monoclinic Mg2Cd2Zn2Te5S (No. 5) was studied in r²SCAN, where its average Te-site bond length (4 nearest neighbors) equals 2.762 Å.